Relaxed structures from a DFT study of Be on Si's site at the Si core of the basal 30° Shockley partial in SiC (P63mc)

They can include metastable forms and reference structures, such as a clean host or a free molecule. Learned potentials proposed many of the starting structures, and made any amorphous part.

The defect in the dipole's cell (BeC448Si447, charge +1, net moment 1 μB), relaxed in r2SCAN:
896
Lattice="19.1785 -20.1684 -0.681 18.2296 20.1684 0.7312 0 0 12.3107" pbc="T T T"
C 20.727 -0.31 0.038
C 26.094 -0.235 0.045
Si 17.152 0.312 0.045
C 15.402 -0.33 0.096
Si 11.87 0.264 0.051
C 17.266 -17.957 0.175
Si 20.834 -17.333 0.185
C 20.886 -15.443 0.241
Si 19.108 -4.728 0.237
C 19.06 -2.832 0.17
C 24.456 -2.791 0.207
Si 15.495 -2.219 0.2
Si 20.826 -2.2 0.15
Si 26.242 -2.103 0.234
C 15.551 -15.434 0.273
Si 19.114 -14.808 0.251
C 19.141 -12.913 0.285
C 24.502 -12.928 0.311
Si 15.586 -12.286 0.32
Si 20.926 -12.29 0.288
C 15.593 -10.403 0.323
C 20.932 -10.398 0.302
Si 17.37 -9.771 0.301
Si 22.714 -9.764 0.324
C 17.363 -7.878 0.287
C 22.707 -7.861 0.321
Si 15.583 -7.26 0.301
Si 20.92 -7.244 0.288
C 15.565 -5.375 0.276
C 20.901 -5.352 0.251
Si 13.783 -4.756 0.314
Si 24.481 -4.691 0.288
C 13.746 -2.863 0.28
Si 10.251 -2.318 0.338
C 13.805 -12.903 0.36
C 10.257 -10.393 0.428
C 26.288 -10.405 0.383
Si 12.037 -9.774 0.375
Si 28.071 -9.772 0.448
C 12.033 -7.893 0.357
Si 10.253 -7.285 0.418
Si 26.285 -7.217 0.392
C 10.25 -5.414 0.423
C 26.281 -5.305 0.363
C 28.067 -7.857 0.471
Si 8.479 -4.785 0.496
Si 29.887 -4.697 0.527
C 8.486 -2.907 0.535
C 31.666 -5.346 0.583
C 29.921 -2.794 0.577
Si 4.996 -2.222 0.646
Si 8.666 0.247 0.591
C 3.217 -2.845 0.659
Si 31.735 -2.187 0.664
C 5.071 -0.328 0.744
C 31.833 -0.291 0.803
Si 3.322 0.312 0.769
Si 35.413 0.322 0.817
Si 30.08 0.366 0.791
C 3.423 2.202 0.866
Si 7.05 2.786 0.935
Si 33.741 2.847 0.941
C 8.848 2.114 0.988
C 30.208 2.245 1.001
C 7.09 4.684 0.993
Si 5.303 5.336 0.96
Si 7.112 7.857 1.038
Si 28.482 2.931 1.096
Si 10.699 5.295 1.122
Si 32.019 5.378 1.058
C 10.691 7.21 1.123
C 28.482 4.799 1.169
Si 26.709 5.418 1.246
C 26.709 7.294 1.239
Si 12.473 7.852 1.205
Si 28.486 7.904 1.174
C 12.464 9.753 1.213
Si 24.926 10.4 1.23
C 24.928 12.28 1.224
Si 12.47 12.923 1.24
C 24.994 2.268 1.34
C 12.499 4.683 1.261
C 23.181 4.757 1.336
Si 16.078 5.35 1.333
C 16.053 7.246 1.286
C 21.384 7.267 1.316
Si 17.828 7.877 1.308
Si 23.153 7.899 1.29
C 17.817 9.766 1.293
C 23.149 9.777 1.269
Si 14.247 10.39 1.259
Si 19.595 10.4 1.294
C 14.25 12.293 1.276
C 19.601 12.293 1.298
Si 17.825 12.916 1.304
Si 23.157 12.909 1.27
C 17.849 14.806 1.331
C 23.172 14.792 1.299
Si 16.077 15.438 1.327
Si 21.408 15.431 1.332
C 14.344 2.189 1.43
C 19.712 2.216 1.446
Si 12.526 2.785 1.358
Si 17.92 2.838 1.439
Si 23.221 2.874 1.392
C 17.868 4.726 1.367
Si 21.403 5.377 1.354
C 16.124 17.335 1.382
Si 17.917 17.964 1.404
Si 25.103 0.384 1.466
C 17.993 19.859 1.481
C 18.07 -0.321 1.59
C 23.377 -0.292 1.576
Si 14.456 0.298 1.608
Si 19.817 0.322 1.557
C 19.928 -17.96 1.709
Si 18.166 -17.328 1.724
C 16.399 -2.846 1.739
C 21.741 -2.82 1.711
Si 18.156 -2.21 1.697
Si 23.513 -2.183 1.708
C 12.667 -0.352 1.699
C 18.214 -15.439 1.783
Si 16.448 -14.803 1.812
Si 21.793 -14.816 1.79
C 16.471 -12.912 1.849
C 21.818 -12.917 1.824
Si 18.253 -12.289 1.829
Si 23.607 -12.296 1.848
C 18.26 -10.401 1.838
Si 20.039 -9.768 1.838
C 14.695 -7.881 1.848
C 20.032 -7.871 1.828
Si 18.249 -7.252 1.819
C 18.229 -5.364 1.786
C 23.585 -5.334 1.826
Si 16.443 -4.739 1.797
Si 21.786 -4.718 1.784
C 27.194 -2.738 1.841
Si 12.831 -2.234 1.811
Si 12.923 -12.275 1.91
C 12.927 -10.399 1.905
C 23.61 -10.398 1.868
Si 14.703 -9.771 1.865
Si 25.394 -9.764 1.913
C 25.388 -7.851 1.921
Si 12.914 -7.266 1.884
Si 23.599 -7.233 1.864
C 12.895 -5.38 1.869
Si 11.114 -4.758 1.945
Si 27.184 -4.669 1.908
Si 9.364 -9.774 1.976
C 9.362 -7.9 1.963
Si 7.589 -7.276 2.023
Si 28.965 -7.229 2.027
C 7.597 -5.401 2.045
C 28.971 -5.319 2.039
C 11.069 -2.832 1.952
Si 5.837 -4.75 2.103
Si 32.576 -4.722 2.142
Si 7.665 -2.259 2.116
Si 29.016 -2.176 2.103
C 5.875 -2.856 2.16
C 32.621 -2.822 2.201
Si 2.345 -2.209 2.208
Si 34.424 -2.201 2.246
C 7.826 -0.368 2.194
C 2.414 -0.314 2.285
C 29.156 -0.27 2.333
C 34.503 -0.305 2.34
Si 0.662 0.319 2.303
Si 6.024 0.286 2.273
Si 32.745 0.334 2.354
C 6.124 2.174 2.441
Si 4.343 2.819 2.423
C 32.842 2.22 2.474
Si 31.098 2.869 2.532
C 4.394 4.712 2.482
Si 27.583 0.535 2.641
Si 9.782 2.726 2.62
C 9.792 4.644 2.625
C 31.124 4.751 2.603
Si 8.001 5.307 2.557
C 8.008 7.22 2.583
C 27.592 2.332 2.696
Si 29.369 5.413 2.684
C 29.375 7.288 2.703
Si 9.793 7.847 2.651
C 9.787 9.754 2.677
Si 11.569 10.39 2.742
Si 25.824 2.931 2.845
C 25.825 4.792 2.812
Si 13.397 5.328 2.802
C 13.376 7.23 2.76
C 24.043 7.283 2.829
Si 15.154 7.866 2.812
Si 25.817 7.905 2.782
C 15.143 9.76 2.805
C 20.485 9.772 2.832
C 25.815 9.777 2.761
Si 16.924 10.395 2.828
Si 22.261 10.404 2.812
C 11.568 12.301 2.765
C 16.929 12.293 2.839
C 22.266 12.291 2.811
Si 15.15 12.916 2.824
Si 20.493 12.916 2.837
C 11.609 2.135 2.9
C 15.193 4.713 2.873
C 20.529 4.737 2.906
Si 18.745 5.362 2.899
Si 24.049 5.402 2.857
C 18.722 7.256 2.855
Si 20.492 7.887 2.852
C 15.173 14.81 2.851
C 20.514 14.802 2.865
Si 18.746 15.436 2.88
C 18.79 17.33 2.934
C 17.042 2.206 2.987
C 22.361 2.232 2.955
Si 15.242 2.824 2.958
Si 20.577 2.85 2.971
C 15.41 -0.334 3.141
C 20.716 -0.311 3.119
C 26.044 -0.268 3.105
Si 17.156 0.311 3.102
Si 22.459 0.34 3.081
C 19.057 -2.833 3.25
Si 20.821 -2.2 3.229
C 17.266 -17.957 3.252
Si 20.835 -17.333 3.261
C 15.551 -15.434 3.35
C 20.887 -15.443 3.318
Si 19.114 -14.809 3.327
C 20.899 -5.353 3.329
Si 19.107 -4.729 3.315
C 13.746 -2.867 3.336
C 24.447 -2.795 3.286
Si 15.496 -2.223 3.265
Si 26.23 -2.161 3.318
Si 11.795 0.254 3.299
C 13.806 -12.903 3.436
C 19.141 -12.913 3.363
C 24.499 -12.925 3.389
Si 15.586 -12.286 3.395
Si 20.926 -12.29 3.365
C 15.593 -10.403 3.398
C 20.932 -10.398 3.379
Si 17.37 -9.771 3.378
Si 22.714 -9.765 3.401
C 12.033 -7.893 3.434
C 17.363 -7.879 3.363
C 22.707 -7.863 3.398
Si 15.584 -7.261 3.378
Si 20.919 -7.245 3.366
C 15.565 -5.376 3.35
C 26.28 -5.306 3.441
Si 13.784 -4.758 3.387
Si 24.476 -4.701 3.366
C 10.257 -10.392 3.506
C 26.288 -10.406 3.461
Si 12.037 -9.774 3.451
Si 28.071 -9.772 3.525
C 28.067 -7.858 3.549
Si 10.253 -7.286 3.486
Si 26.284 -7.221 3.47
C 10.248 -5.416 3.493
Si 8.476 -4.79 3.584
Si 29.887 -4.701 3.606
C 8.475 -2.917 3.645
Si 10.23 -2.317 3.599
C 31.666 -5.346 3.66
C 3.217 -2.844 3.73
C 29.92 -2.789 3.658
Si 4.998 -2.222 3.715
Si 31.738 -2.193 3.742
C 5.08 -0.327 3.787
Si 3.326 0.311 3.826
Si 8.595 0.262 3.84
C 31.828 -0.293 3.88
Si 35.414 0.322 3.891
Si 30.098 0.376 3.936
C 3.426 2.201 3.941
Si 7.036 2.801 4.02
Si 33.741 2.849 4.016
Si 5.3 5.341 4.038
C 8.812 2.137 4.085
C 30.199 2.248 4.08
C 7.082 4.694 4.072
Si 32.02 5.379 4.134
Si 7.111 7.857 4.116
C 10.22 -0.507 4.162
Si 28.483 2.938 4.22
C 28.477 4.795 4.24
Si 10.701 5.295 4.196
C 10.691 7.21 4.199
C 12.505 4.687 4.332
Si 26.706 5.421 4.328
C 26.709 7.294 4.316
Si 12.473 7.851 4.283
Si 28.486 7.907 4.25
C 12.464 9.753 4.291
C 23.149 9.777 4.347
Si 14.248 10.39 4.337
Si 24.926 10.401 4.307
C 24.928 12.282 4.301
Si 12.47 12.922 4.317
Si 23.157 12.91 4.345
C 24.995 2.264 4.422
Si 12.539 2.795 4.429
C 17.866 4.725 4.445
C 23.182 4.756 4.415
Si 16.077 5.348 4.411
Si 21.401 5.377 4.432
C 16.053 7.245 4.364
C 21.384 7.267 4.394
Si 17.827 7.877 4.386
Si 23.153 7.9 4.368
C 17.817 9.766 4.371
Si 19.595 10.4 4.372
C 14.25 12.293 4.354
C 19.601 12.293 4.376
Si 17.825 12.916 4.382
C 17.849 14.806 4.409
C 23.173 14.792 4.371
Si 16.078 15.438 4.404
Si 21.408 15.432 4.407
C 14.361 2.191 4.502
C 19.708 2.215 4.525
Si 17.917 2.836 4.518
Si 23.214 2.874 4.473
C 16.125 17.335 4.458
Si 17.918 17.964 4.481
C 23.371 -0.294 4.642
Si 19.805 0.321 4.637
Si 25.091 0.384 4.578
C 17.993 19.859 4.559
C 18.051 -0.32 4.671
Si 14.541 0.297 4.671
C 19.931 -17.961 4.785
Si 18.167 -17.329 4.801
C 16.388 -2.842 4.818
C 21.738 -2.821 4.788
Si 18.148 -2.21 4.775
Si 23.507 -2.185 4.788
C 12.851 -0.367 4.756
C 18.215 -15.44 4.86
Si 16.448 -14.803 4.89
Si 21.789 -14.812 4.869
C 16.47 -12.911 4.926
C 21.817 -12.914 4.902
Si 18.253 -12.289 4.907
Si 23.606 -12.296 4.926
C 18.259 -10.401 4.916
C 23.61 -10.398 4.947
Si 14.708 -9.776 4.943
Si 20.039 -9.768 4.916
C 14.706 -7.894 4.926
C 20.031 -7.871 4.906
Si 18.247 -7.252 4.897
Si 23.598 -7.236 4.942
C 12.929 -5.419 4.947
C 18.225 -5.363 4.864
C 23.583 -5.337 4.904
Si 16.438 -4.737 4.876
Si 21.784 -4.72 4.862
C 27.191 -2.74 4.92
Si 12.876 -2.261 4.885
Si 12.924 -12.273 4.987
C 12.928 -10.398 4.982
Si 25.394 -9.765 4.991
C 9.365 -7.891 5.041
C 25.388 -7.852 4.999
Si 12.931 -7.286 4.962
Si 11.155 -4.837 5.019
Si 27.185 -4.675 4.989
C 11.17 -3.009 5.022
Si 9.366 -9.77 5.054
Si 7.588 -7.277 5.102
Si 28.965 -7.231 5.104
C 7.589 -5.405 5.125
C 28.972 -5.32 5.117
Si 5.827 -4.756 5.181
Si 32.579 -4.724 5.22
C 5.842 -2.87 5.239
Si 7.602 -2.251 5.198
Si 29.017 -2.169 5.194
C 32.625 -2.823 5.276
Si 2.352 -2.209 5.285
Si 34.427 -2.202 5.322
C 7.614 -0.358 5.294
C 2.433 -0.313 5.36
C 29.153 -0.262 5.443
C 34.509 -0.306 5.413
Si 0.671 0.318 5.379
Si 5.928 0.302 5.364
Si 32.76 0.335 5.434
C 6.1 2.188 5.521
C 32.843 2.221 5.549
Si 4.332 2.831 5.503
Si 31.103 2.874 5.619
C 4.387 4.72 5.56
Si 8.003 5.308 5.634
Si 9.8 2.739 5.687
C 9.798 4.651 5.702
C 31.125 4.754 5.679
C 8.009 7.22 5.661
Si 9.794 7.846 5.729
C 27.593 2.361 5.785
Si 29.371 5.419 5.762
C 13.375 7.228 5.839
C 29.375 7.291 5.777
C 9.787 9.753 5.754
C 25.816 9.779 5.839
Si 11.569 10.39 5.82
C 11.568 12.3 5.843
C 10.245 -0.516 5.901
Si 25.828 2.937 5.93
C 25.823 4.797 5.891
Si 13.394 5.325 5.883
Si 24.048 5.405 5.937
C 18.722 7.256 5.932
C 24.043 7.285 5.906
Si 15.154 7.865 5.89
Si 20.493 7.887 5.93
Si 25.817 7.908 5.86
C 15.143 9.759 5.883
C 20.486 9.772 5.91
Si 16.924 10.395 5.906
Si 22.261 10.405 5.89
C 16.929 12.292 5.916
C 22.267 12.293 5.889
Si 15.151 12.915 5.902
Si 20.494 12.916 5.915
C 15.174 14.809 5.928
C 20.515 14.803 5.943
Si 27.611 0.552 6.015
C 11.64 2.153 5.959
C 22.362 2.23 6.034
Si 15.238 2.823 6.039
Si 20.577 2.849 6.049
C 15.192 4.712 5.954
C 20.53 4.736 5.983
Si 18.746 5.362 5.976
Si 18.748 15.437 5.957
C 18.793 17.332 6.011
C 25.992 -0.278 6.148
C 17.04 2.206 6.07
C 20.717 -0.312 6.194
Si 11.871 0.264 6.206
Si 17.153 0.312 6.201
Si 22.459 0.338 6.16
C 17.267 -17.957 6.328
Si 20.834 -17.333 6.34
C 19.057 -2.834 6.325
Si 20.821 -2.202 6.307
C 15.402 -0.33 6.252
C 15.551 -15.433 6.427
C 20.886 -15.443 6.396
Si 19.113 -14.809 6.406
C 19.14 -12.913 6.441
Si 20.926 -12.29 6.443
C 17.363 -7.878 6.442
Si 20.919 -7.246 6.444
C 15.565 -5.375 6.431
C 20.899 -5.353 6.407
Si 19.106 -4.729 6.392
Si 24.473 -4.703 6.444
C 13.746 -2.863 6.435
C 24.439 -2.8 6.363
Si 15.495 -2.219 6.356
Si 26.218 -2.162 6.393
C 13.805 -12.902 6.514
C 24.501 -12.928 6.467
Si 15.586 -12.286 6.475
C 15.593 -10.403 6.479
C 20.932 -10.398 6.458
C 26.288 -10.406 6.539
Si 12.037 -9.773 6.531
Si 17.37 -9.771 6.457
Si 22.714 -9.765 6.48
C 12.033 -7.893 6.513
C 22.707 -7.862 6.477
Si 15.583 -7.26 6.456
Si 26.284 -7.221 6.549
C 26.279 -5.306 6.52
Si 13.783 -4.756 6.47
Si 10.251 -2.318 6.494
C 10.257 -10.392 6.583
Si 28.071 -9.773 6.603
C 28.067 -7.857 6.627
Si 10.253 -7.285 6.574
C 10.25 -5.414 6.578
C 31.669 -5.348 6.738
Si 8.479 -4.785 6.651
Si 29.892 -4.705 6.685
C 8.487 -2.907 6.69
C 29.93 -2.798 6.732
Si 8.667 0.247 6.746
C 3.216 -2.844 6.814
Si 4.996 -2.222 6.801
Si 31.749 -2.195 6.82
C 5.07 -0.328 6.899
Si 3.322 0.312 6.925
C 31.865 -0.296 6.954
Si 35.416 0.322 6.969
Si 30.148 0.365 7.019
C 3.423 2.202 7.021
C 8.848 2.114 7.144
Si 7.05 2.786 7.09
Si 33.742 2.849 7.096
C 7.09 4.684 7.148
Si 5.303 5.336 7.115
C 30.207 2.249 7.158
Si 32.02 5.38 7.214
Si 7.112 7.857 7.194
Si 28.495 2.97 7.305
C 28.486 4.818 7.319
Si 10.699 5.295 7.277
C 10.691 7.21 7.278
Si 28.487 7.906 7.329
C 12.499 4.683 7.416
Si 26.708 5.424 7.409
C 16.053 7.246 7.441
C 26.709 7.296 7.393
Si 12.473 7.851 7.361
Si 23.153 7.9 7.447
C 12.464 9.753 7.368
C 17.817 9.766 7.448
C 23.149 9.777 7.424
Si 14.248 10.389 7.415
Si 19.595 10.4 7.449
Si 24.926 10.401 7.386
C 14.251 12.292 7.431
C 24.928 12.281 7.379
Si 12.471 12.921 7.396
Si 23.157 12.91 7.425
C 24.999 2.259 7.501
Si 12.526 2.785 7.513
C 17.868 4.726 7.523
C 23.183 4.755 7.493
Si 16.078 5.35 7.489
Si 21.402 5.376 7.51
C 21.384 7.266 7.472
Si 17.828 7.877 7.463
C 19.601 12.293 7.453
Si 17.826 12.916 7.46
C 17.849 14.806 7.487
C 23.172 14.792 7.454
Si 16.078 15.438 7.482
Si 21.408 15.431 7.488
C 16.125 17.335 7.536
C 14.344 2.189 7.585
C 19.712 2.216 7.604
Si 17.921 2.837 7.596
Si 23.218 2.872 7.554
Si 17.918 17.964 7.558
C 17.995 19.859 7.633
C 18.071 -0.321 7.748
C 23.365 -0.298 7.727
Si 19.818 0.322 7.718
Si 25.079 0.373 7.667
Si 14.457 0.298 7.764
C 19.927 -17.96 7.864
Si 18.166 -17.328 7.879
C 18.214 -15.44 7.938
Si 21.792 -14.816 7.946
C 18.228 -5.364 7.943
Si 21.783 -4.72 7.941
C 16.399 -2.846 7.895
C 21.737 -2.822 7.866
Si 18.156 -2.21 7.854
Si 23.507 -2.188 7.871
C 12.667 -0.352 7.854
Si 16.447 -14.804 7.968
C 16.47 -12.912 8.004
C 21.818 -12.917 7.98
Si 18.252 -12.289 7.985
Si 23.606 -12.296 8.003
C 18.26 -10.401 7.994
C 23.61 -10.398 8.024
Si 14.703 -9.77 8.021
Si 20.039 -9.768 7.994
C 14.695 -7.88 8.004
C 20.032 -7.871 7.984
Si 12.914 -7.266 8.04
Si 18.249 -7.252 7.975
Si 23.598 -7.234 8.021
C 12.896 -5.379 8.025
C 23.583 -5.336 7.984
Si 16.443 -4.739 7.953
C 27.2 -2.732 7.991
Si 12.831 -2.234 7.966
Si 12.924 -12.273 8.065
C 12.928 -10.398 8.06
Si 9.364 -9.774 8.132
Si 25.394 -9.764 8.069
C 9.362 -7.9 8.118
C 25.388 -7.851 8.077
Si 11.114 -4.758 8.1
Si 27.188 -4.67 8.066
C 11.069 -2.832 8.107
Si 7.589 -7.276 8.178
Si 28.965 -7.23 8.183
C 7.597 -5.401 8.2
C 28.974 -5.32 8.195
Si 5.837 -4.75 8.258
Si 32.579 -4.724 8.301
C 5.874 -2.856 8.315
Si 7.665 -2.259 8.271
Si 29.039 -2.179 8.272
C 7.825 -0.368 8.35
C 32.626 -2.824 8.357
Si 2.344 -2.209 8.363
Si 34.428 -2.201 8.402
C 2.414 -0.314 8.44
Si 6.024 0.286 8.429
C 29.236 -0.288 8.521
C 34.517 -0.306 8.494
Si 0.661 0.319 8.458
Si 32.767 0.334 8.522
C 6.124 2.174 8.596
C 32.847 2.222 8.627
Si 4.343 2.819 8.579
C 4.393 4.712 8.638
Si 27.629 0.548 8.687
Si 31.104 2.871 8.706
Si 8.001 5.307 8.712
C 8.008 7.22 8.738
Si 9.782 2.726 8.775
C 9.792 4.644 8.78
C 31.127 4.754 8.757
Si 9.793 7.847 8.806
C 9.787 9.754 8.832
C 27.617 2.358 8.86
Si 29.372 5.419 8.85
C 13.376 7.23 8.916
C 29.376 7.293 8.858
Si 25.817 7.906 8.94
C 25.815 9.777 8.917
Si 11.569 10.39 8.898
C 11.569 12.3 8.92
Si 25.844 2.928 9.011
C 15.194 4.713 9.028
C 25.829 4.792 8.967
Si 13.397 5.328 8.957
Si 24.053 5.401 9.015
C 18.722 7.255 9.01
C 24.044 7.283 8.984
Si 15.154 7.866 8.967
Si 20.493 7.886 9.008
C 15.143 9.76 8.961
C 20.485 9.771 8.987
Si 16.925 10.395 8.984
Si 22.261 10.404 8.968
C 16.93 12.292 8.994
C 22.266 12.291 8.967
Si 15.151 12.915 8.98
Si 20.494 12.916 8.993
C 15.174 14.809 9.006
C 20.514 14.802 9.021
Si 18.746 15.436 9.035
C 11.609 2.135 9.055
C 17.042 2.206 9.143
C 22.366 2.23 9.114
Si 15.242 2.824 9.114
Si 20.581 2.848 9.128
C 20.531 4.736 9.062
Si 18.746 5.362 9.054
C 18.789 17.331 9.089
C 26.072 -0.252 9.232
C 15.411 -0.334 9.297
C 20.725 -0.31 9.28
Si 17.157 0.311 9.259
Si 22.474 0.339 9.252
C 17.267 -17.957 9.408
Si 20.835 -17.334 9.416
C 19.059 -2.832 9.406
C 24.453 -2.79 9.438
Si 15.496 -2.222 9.421
Si 20.824 -2.2 9.388
C 15.552 -15.434 9.506
C 20.886 -15.443 9.474
Si 19.114 -14.809 9.483
C 19.14 -12.914 9.518
C 24.499 -12.925 9.544
Si 20.926 -12.29 9.52
C 20.932 -10.398 9.535
Si 17.37 -9.771 9.534
C 17.363 -7.879 9.519
Si 15.584 -7.261 9.534
Si 20.919 -7.245 9.522
C 15.565 -5.376 9.506
C 20.9 -5.352 9.486
Si 13.784 -4.758 9.542
Si 19.108 -4.728 9.471
Si 24.48 -4.696 9.522
C 13.746 -2.867 9.492
Si 26.24 -2.144 9.475
Si 11.795 0.254 9.455
C 13.806 -12.902 9.592
Si 15.586 -12.286 9.551
C 15.593 -10.403 9.553
C 26.288 -10.406 9.617
Si 12.037 -9.774 9.607
Si 22.714 -9.765 9.557
C 12.034 -7.893 9.59
C 22.707 -7.862 9.555
Si 10.253 -7.287 9.642
Si 26.285 -7.218 9.626
C 10.248 -5.416 9.648
C 26.282 -5.303 9.597
C 10.257 -10.392 9.662
Si 28.071 -9.772 9.681
C 28.067 -7.857 9.704
Si 8.476 -4.79 9.74
C 31.668 -5.348 9.817
Si 29.89 -4.7 9.767
C 8.475 -2.917 9.801
C 29.928 -2.799 9.818
Si 10.23 -2.317 9.754
C 3.217 -2.844 9.885
Si 4.998 -2.222 9.871
Si 31.742 -2.188 9.901
C 5.079 -0.327 9.943
C 31.858 -0.292 10.033
Si 3.326 0.311 9.982
Si 8.594 0.262 9.996
Si 35.416 0.322 10.051
Si 30.114 0.363 10.129
C 3.425 2.201 10.096
C 8.812 2.137 10.24
C 30.213 2.249 10.236
Si 7.036 2.801 10.175
Si 33.742 2.848 10.175
C 7.082 4.694 10.228
Si 5.3 5.341 10.194
C 10.22 -0.507 10.317
Si 32.02 5.379 10.292
Si 7.112 7.857 10.272
Si 28.482 2.922 10.416
C 28.485 4.798 10.394
Si 10.701 5.295 10.352
C 10.691 7.21 10.354
Si 12.473 7.851 10.438
Si 28.486 7.905 10.408
C 12.464 9.753 10.446
C 12.505 4.688 10.487
Si 26.713 5.417 10.488
C 16.053 7.245 10.519
C 21.385 7.266 10.549
C 26.709 7.294 10.471
Si 17.827 7.877 10.541
Si 23.153 7.899 10.525
C 17.817 9.766 10.526
C 23.149 9.777 10.502
Si 14.248 10.389 10.492
Si 19.595 10.4 10.527
Si 24.926 10.401 10.463
C 14.251 12.292 10.509
C 19.601 12.293 10.531
C 24.929 12.282 10.456
Si 12.471 12.922 10.474
Si 17.825 12.916 10.538
Si 23.158 12.91 10.501
C 23.173 14.792 10.527
C 25.009 2.266 10.577
Si 12.539 2.795 10.585
Si 23.232 2.87 10.63
C 17.867 4.725 10.601
C 23.185 4.755 10.57
Si 16.077 5.348 10.566
Si 21.405 5.375 10.587
C 17.849 14.806 10.565
Si 16.078 15.438 10.561
Si 21.408 15.432 10.563
C 16.125 17.335 10.616
Si 17.918 17.963 10.638
C 14.361 2.191 10.657
C 19.71 2.215 10.681
Si 17.918 2.835 10.674
C 17.995 19.859 10.716
C 18.054 -0.32 10.827
C 23.415 -0.286 10.804
Si 14.541 0.297 10.826
Si 19.81 0.321 10.795
Si 25.173 0.388 10.778
C 19.931 -17.961 10.942
C 21.748 -2.817 10.943
Si 18.149 -2.209 10.931
Si 23.523 -2.177 10.949
C 12.851 -0.367 10.911
Si 18.167 -17.329 10.958
C 18.214 -15.44 11.016
Si 16.447 -14.804 11.046
Si 21.789 -14.812 11.024
C 18.225 -5.363 11.02
Si 16.439 -4.737 11.031
Si 21.789 -4.716 11.017
C 16.389 -2.842 10.973
Si 12.876 -2.261 11.04
C 16.47 -12.911 11.082
C 21.817 -12.914 11.058
Si 12.923 -12.275 11.143
Si 18.252 -12.289 11.063
Si 23.606 -12.296 11.082
C 12.927 -10.398 11.138
C 18.259 -10.401 11.071
C 23.61 -10.398 11.102
Si 14.707 -9.777 11.099
Si 20.039 -9.768 11.072
Si 25.394 -9.764 11.146
C 14.706 -7.894 11.081
C 20.031 -7.871 11.062
Si 12.931 -7.286 11.117
Si 18.247 -7.252 11.053
Si 23.599 -7.232 11.097
C 12.929 -5.419 11.102
C 23.587 -5.333 11.06
Si 27.187 -4.658 11.145
C 27.196 -2.731 11.071
Si 9.366 -9.771 11.209
C 9.365 -7.892 11.197
C 25.389 -7.85 11.154
Si 11.155 -4.838 11.175
C 11.169 -3.009 11.177
Si 7.588 -7.277 11.257
Si 28.964 -7.228 11.26
C 7.589 -5.405 11.28
C 28.971 -5.32 11.273
Si 5.827 -4.756 11.337
Si 29.018 -2.116 11.345
Si 32.577 -4.722 11.377
C 5.842 -2.87 11.395
C 32.623 -2.824 11.436
Si 7.602 -2.252 11.353
Si 2.352 -2.209 11.441
C 7.614 -0.358 11.449
Si 34.425 -2.201 11.48
C 2.433 -0.314 11.517
Si 0.67 0.317 11.536
Si 5.927 0.302 11.52
C 29.156 -0.254 11.567
C 34.51 -0.306 11.575
Si 32.757 0.331 11.596
C 6.1 2.188 11.676
C 32.847 2.221 11.707
Si 4.332 2.831 11.659
C 4.387 4.72 11.716
Si 9.8 2.739 11.842
Si 31.103 2.871 11.774
C 31.126 4.754 11.836
Si 8.003 5.308 11.789
C 8.009 7.22 11.816
Be 27.63 0.569 11.926
C 27.607 2.326 11.934
C 9.798 4.652 11.857
Si 29.368 5.412 11.92
C 29.375 7.289 11.936
Si 9.794 7.846 11.884
C 9.787 9.754 11.91
C 25.824 4.793 12.046
Si 13.394 5.325 12.038
C 13.375 7.228 11.994
Si 15.154 7.865 12.045
Si 25.817 7.905 12.016
C 15.143 9.759 12.038
C 25.816 9.778 11.994
Si 11.569 10.391 11.975
Si 22.261 10.404 12.045
C 11.568 12.3 11.998
C 22.267 12.293 12.044
C 10.245 -0.516 12.056
C 11.64 2.153 12.115
Si 25.878 2.917 12.078
C 15.192 4.712 12.109
C 20.531 4.736 12.138
Si 18.747 5.362 12.131
Si 24.055 5.401 12.091
C 18.722 7.256 12.087
C 24.043 7.284 12.062
Si 20.493 7.887 12.085
C 20.486 9.772 12.065
Si 16.924 10.395 12.061
C 16.929 12.292 12.072
Si 15.15 12.915 12.057
Si 20.494 12.916 12.07
C 15.173 14.809 12.084
C 20.515 14.803 12.098
Si 18.748 15.437 12.113
C 17.04 2.206 12.225
C 22.365 2.23 12.187
Si 15.238 2.823 12.194
Si 20.581 2.849 12.203
C 18.793 17.332 12.167
Si 22.477 0.338 12.312
